Calculated properties

## gaseous Hf(EtCp)(NMe2)3, name: tris(dimethylamido)(ethylcyclopentadienyl)hafnium
binary-encounter-Bethe (BEB) theory on Hartree-Fock orbitals with an ωB97M-V threshold results
remark: not checked against measurements; Hartree-Fock's electronic state may differ from DFT's
total electron-impact ionization cross section Q_ion(8 eV): 0.226 Å²
total electron-impact ionization cross section Q_ion(10 eV): 1.27 Å²
total electron-impact ionization cross section Q_ion(12 eV): 2.98 Å²
total electron-impact ionization cross section Q_ion(15 eV): 6.55 Å²
total electron-impact ionization cross section Q_ion(20 eV): 15.5 Å²
total electron-impact ionization cross section Q_ion(30 eV): 29.1 Å²

## amorphous HfO2 with 6.7 OH per nm², reaction [C6H6N]* + MoCl5 → Cl* + [C6H6N]MoCl4 at a full inhibitor layer of aniline (bound by aniline + OH* → C6H6N* + H2O; 4.2 per nm²), less one molecule per cell,, 1.19 nm² cell
rev-vdW-DF2//r2SCAN+rVV10 results
remark: not checked against measurements; in the adsorbed product the ligand only bridges to the surface; one patch of a glass that a learned potential made
ΔE_rxn (separated reactants → adsorbed products): -0.88 eV

## gas-phase reaction HfCpCl3 → HfCpCl2 + Cl
a collision-limit estimate on PBE0-D3(BJ) with Lindemann falloff results
remark: not checked against measurements
upper bound on the rate constant as log10(k/s⁻¹), 300 °C, 100 Pa N₂: -26.0

## bare Ru(0001), methoxo(methyl)bis(methylcyclopentadienyl)hafnium adsorbed on a full inhibitor layer of butylphosphonic acid (bound by BuPO3H2 → PC4H10O3* + ½ H2; 5.7 per nm²), less one molecule per cell,, 1.57 nm² cell
r2SCAN+rVV10 results
remark: the reference layer relaxed to a lower form
shortest distance from the molecule's H to an inhibitor's C: 2.59 angstrom
height of the precursor's Hf relative to the undisturbed layer's topmost non-H atom: 2.2 angstrom
sum of the Bader net atomic charges over the adsorbed molecule: 0.00 e

## Al–amidinate bond cleavage in Al(CH₃CH(CH₂)CH₃)(Me-amd)* yielding Al(CH₃CH(CH₂)CH₃)* + Me-amd* on RhAl(110) with Al/Rh termination, Me-amd: N,N'-dimethylacetamidinate
rev-vdW-DF2 results
remark: this method missed its lab check; DFT didn't follow the whole path
energy barrier for the surface reaction from the adsorbed initial state: 0.51 eV

## intergranular diffusion of As along the Σ5 (210)[001] symmetrical tilt boundary in fcc Cu
RPBE results
remark: the same calculation in r2SCAN missed its lab check; may depend on the cell's width
[12̄0] diffusion activation energy, migration plus any defect formation: 0.98 eV
activation energy difference relative to bulk diffusion, along the easiest direction: -0.61 eV
activation energy in the easiest direction minus the bulk value, plus the segregation energy: -1.18 eV

## Si(111), with one H on each top Si atom, etch step (*Si)SiH2Cl + HCl(g) → *SiH + SiH2Cl2(g) (HCl breaking the last Si-Si back bond), 1.15 nm² cell
r2SCAN+rVV10 results
remark: its k-points omit Γ, so the gap may be too wide
slab LUMO energy vs. vacuum after reaction, with any gas-phase product removed: -3.62 eV

## the aqueous cleavage of the Si-N bond of Si(NH2)3-NH2 (a cluster model of silicon nitride) by F⁻ with NH4⁺, 3 further explicit waters, etchant at 1 mol/L, its parts already together, associative path
ωB97M-V/SMD//B3LYP-D4 results
remark: this method missed its lab check; ωB97M-V's Si-N barriers are far below those from measured etch rates
gas-phase electronic contribution to the activation free energy at 25 °C: -31.4 kJ mol⁻¹
continuum solvation term of the activation Gibbs energy ΔG‡ at 25 °C: 16.2 kJ mol⁻¹
ΔZPE term of the free-energy barrier ΔG‡ at 25 °C: 7.0 kJ mol⁻¹
ΔH_therm contribution to ΔG‡(25 °C): 2.2 kJ mol⁻¹
entropy term (-TΔS) of the free energy barrier at 25 °C: 44.3 kJ mol⁻¹

## bismuth cluster (n = 3) on a bare AlN(101̄0) substrate, unreacted adsorbed state
r2SCAN+rVV10 results
remark: this method missed its lab check
energy of the heaped or upright form less the flat-lying form: 1.32 eV

## aqueous [Al(C5H9NO2)(OH)(H2O)4]²⁺, octahedral, singlet, ligand bound by 1 carboxyl O, protonated at amine N; ligand, in any protonation state: L-prolinate
ωB97M-V/SMD//B3LYP-D4 with 12 explicit outer waters results
Σq_IAO(outer H2O): 0.54 e

## clean W(110) surface, bis(tert-butylimido)bis(dimethylamido)molybdenum adsorbed on a full inhibitor layer of butylphosphonic acid (bound by BuPO3H2 → PC4H10O3* + ½ H2; 5.4 per nm²), less one molecule per cell,, 1.48 nm² surface unit cell
transition-state theory on r2SCAN+rVV10 results
remark: not checked against measurements; the reference layer relaxed to a lower form; with estimated vibrations
log10 of the molecular desorption rate constant in s⁻¹ at 150 °C: 12.9

## a free-standing (001) film of 6 cation layers cut from polar orthorhombic (Pca21) HfO2, polar axis c, 1×2 cell, with 2 × (OH⁻ added on the positive face and H⁺ added on the negative face), doped with 2 Sm for Hf and 1 O vacancy per 52 Å² cell, dopants in the outermost cation layer at the polarization's negative face
r2SCAN+rVV10 results
remark: not checked against measurements
solution energy (taking up bixbyite Sm2O3 and giving off monoclinic HfO2): -0.550 eV per Sm

## gaseous bis(diethylamino)silane (SiH2(NEt2)2), N atom (bonded to 2 C and Si; one of 2 alike), isolated molecule
r2SCAN ΔSCF on r2SCAN+rVV10 geometries results
N 1s core-electron binding energy (CEBE) relative to vacuum after calibration to a single measured line: 403.52 eV
ΔE_B(N 1s) relative to N bound to 3 H in NH₃(g): -2.00 eV
initial-state contribution to the N 1s core-level shift relative to N bonded to 3 H in gas-phase NH₃: -0.10 eV
electronic relaxation part of the nitrogen 1s XPS shift, referenced to N attached to 3 H in NH₃ vapour: -1.90 eV

## polar orthorhombic (Pca21) HfO2 with Si on 6.25% of the cation sites, (001) film at -2% biaxial strain, one quasi-random Hf30Si2O64 cell
r2SCAN+rVV10 results
ρ: 10.410 g/cm^3
effective frequency of the polar lattice vibrations: 300 cm-1

## hydroxylated α-cristobalite SiO₂(101) (single silanols, 4.9 OH/nm²), Nb atom (bonded to 5 Cl, and to O of the surface) of intact adsorbed NbCl5, at a coverage of 0.61/nm²
HSE06 ΔSCF on r2SCAN+rVV10 geometries results
remark: its lab check passed, but had no case like this; its calibration, in a metal, may not carry over; less sure for a transition metal in a compound
Nb 3d5/2 XPS binding energy referred to the vacuum level of the surface before adsorption and calibrated to a single measured peak: 213.99 eV

## decomposition of adsorbed Ta(NH₃)I₂ to adsorbed Ta(NH₃)I and adsorbed I on the nitrogen-terminated (101̄1) face of ε-TaN
optB88-vdW//rev-vdW-DF2 results
remark: the same calculation in rev-vdW-DF2 missed its lab check
energy barrier for the surface reaction from the adsorbed initial state: 0.01 eV

## β-Si3N4(0001) with 6.0 NH2 and 6.0 NH per nm², band of the scissor of NH2 bonded to Si (2 modes per cell) at the reacting site after the step N-H* + Si(nPr)Cl3 → N-Si(nPr)Cl2* + HCl, 1.5 nm² cell
GGA-PBEsol results
remark: not checked against measurements; the product may have lower forms
integrated IR absorption intensity per cell, polarised along the surface normal: 27 km/mol

## bare C54-TiSi2(001), reaction HfCp(NMe2)3 → Hf(C5H5)(NMe2)2* + NMe2* (HfCp(NMe2)3 = (cyclopentadienyl)tris(dimethylamido)hafnium), 1.57 nm² cell
r2SCAN+rVV10 results
remark: other bonds change too; the slab has a lower form
q_Bader of the reacting Ti atom at the transition state: 1.40 e
q_Bader of the reacting Si atom at the transition state: -0.82 e
q_Bader of the reacting Hf atom at the transition state: 2.02 e
q_Bader of the reacting N atom at the transition state: -1.20 e

## beta-Ga2O3 (C2/m), vacancy of Ga, charge -1, spin 1, on the Ga site with 4 O at a mean 1.84 Å, about C2h symmetry, nucleus: Ga with 6 O at 1.93 to 2.10 Å, 3.47 Å from the atom with the most spin, mean of 2 alike
r2SCAN on HSE06 geometries results
⁶⁹Ga quadrupole coupling constant: 12.4 MHz
atomic spin population (Voronoi partitioning): -0.001 electrons

## isolated neutral Ar–Hg atom pair, lowest electronic state found, relative to the separated-atom limit
scalar-relativistic ωB97M-V results
remark: not checked against measurements
interaction potential at an internuclear distance of 1.3 Å: 50.08 eV
interaction potential at an internuclear distance of 1.4 Å: 34.62 eV
interaction potential at an internuclear distance of 1.5 Å: 24.14 eV
interaction potential at an internuclear distance of 1.6 Å: 16.98 eV
interaction potential at an internuclear distance of 1.8 Å: 8.648 eV
interaction potential at an internuclear distance of 2 Å: 4.553 eV

## amorphous In-Ga-Zn oxide (In:Ga:Zn = 4:2:3), O atom (bonded to 1 In and 2 Ga; 3.73 Å from the defect) at an O vacancy holding one H (charge -1; as H on metal; the missing O was bonded to 2 In and 2 Ga; nearest metals In at 1.5 Å, Zn at 1.7 Å, In at 2.3 Å, Ga at 2.8 Å and Ga at 3.7 Å)
HSE06 on r2SCAN geometries results
remark: such values missed their lab check; a learned potential made the glass; metals trap two of the electrons, and in HSE06 such forms are almost never as stable as charge +1; the sign means little, as η is near 1
¹⁷O NMR quadrupolar coupling parameter C_Q: 3.35 MHz

## α-quartz germanium dioxide, F_O, charge 0, spin 1/2, about C1 symmetry, nucleus: O with 2 Ge at 1.74 to 1.78 Å, 1.78 Å from the atom with the most spin
HSE06 results
remark: this charge is never the stable one
smallest-magnitude principal value of the ¹⁷O hyperfine tensor: -38.2 MHz
¹⁷O principal hyperfine coupling constant (middle by magnitude): -39.6 MHz
principal component of A(¹⁷O) with the largest absolute value: -97.9 MHz
core contribution to the ¹⁷O Fermi contact term: 15.6 MHz

## wurtzite AlN with Sc on 27.1% of the cation sites, (0001) film at +1% biaxial strain, one quasi-random Al35Sc13N48 cell, uniform polarization reversal through the layered hexagonal structure
r2SCAN+rVV10 results
V_TS per cation: 20.36 Å³
axial ratio c/a at the transition state: 1.356
calculated band-gap energy (at the transition state): 2.0 eV

## gas-phase reaction BMe2Cl → BMeCl + Me
CCSD(T)//PBE0-D3(BJ) results
remark: not checked against measurements
enthalpy of bond dissociation at 298 K: 434.0 kJ mol⁻¹